- strontium manganese silicide (SrMnSi), (100) surface slab, film thickness ~10 Å, plane indexed on the ordered lattice, Ba replacing the outermost Sr atoms: DFT (PBEsol) density of states within about 0.2 eV of the Fermi energy 0.759 states/eV per atom, spin polarization P close to the Fermi level -18.79 %, largest local spin magnetic moment μ_spin 2.374 Bohr magnetons
- Zr4OsRu3Fe4Sn4 [P-43m, No. 215]: PET-OMat-S (machine-learned potential) mixing energy relative to ZrRuFeSn and ZrOsFeSn in the P-43m structure 0.434 meV/atom, Poisson's ratio (Voigt–Reuss–Hill average) 0.268, longitudinal wave speed c_L in a polycrystal 5.417 km/s, transverse elastic wave velocity in the polycrystal 3.051 km/s, Debye temperature from elastic wave velocities 399.6 K
- K2H2VOF5 [C2/c, No. 15], Pb substitutional on vanadium, 1/4 substitution: hybrid DFT (HSE06) (remark: doubtful) calculated maximum bandgap in the neighbourhood of the Fermi energy 1.621 eV
- IrPt [P4/nmm], (100) surface, 6.8 Å film: HISS+SOC density of states within about 0.2 eV of the Fermi energy 0.749 states/eV per atom
- uranium copper antimonide (UCuSb2) [P4/nmm, No. 129], (101) surface plane, 11.7-Å-thick slab: N12 net magnetization 0.61 μ_B/atom
- barium mercury sulfide (Ba2HgS3) [Pnma, No. 62], P substitutional on S (site 3 of 3), P doping level: 4.17%: hybrid DFT (HSE06) calculated HOMO-LUMO energy gap ΔE_HL 1.199 eV, cell spin magnetic moment 1 Bohr magnetons, largest local spin magnetic moment μ_spin 0.320 Bohr magnetons
- titanium tungsten carbide (Ti5W3C4) [R3m, No. 160], vanadium substitutional on W (site 3 of 3), 1/12 substitution: DFT (r2SCAN) unit-cell parameter a 3.030 angstrom, unit-cell parameter c 57.82 angstrom, avg. dopant–NN distance (3 neighbors) 2.035 angstrom, change in cell volume per atom -0.262 %
- Ba2Sn2S5O [I4/mmm, No. 139]: SevenNet-l3i5 (machine-learned potential) Debye temperature from elastic wave velocities 293.0 K
- ordered Ba0.5Sr0.5, (001) surface slab, roughly 10 Å in thickness, outermost Sr sites occupied by Ca: DFT (PBEsol) density of states within about 0.2 eV of the Fermi energy 1.371 states/eV per atom
- (001)-oriented Tl2HgSiSe4 surface [I-42m, No. 121], 13.4-Å-thick slab: DFT (PBEsol) calculated E_g 0.00 eV
- Cr-Rh compound CrRh2 [P6_3/mmc, No. 194], (0001) surface plane, 6.4-Å-thick slab: r2SCAN+rVV10 (remark: doubtful) electron work function 4.76 eV
- sodium lithium oxide (Na5LiO6) [R32, No. 155]: DFT (r2SCAN) ΔE_f -1.21 eV atom⁻¹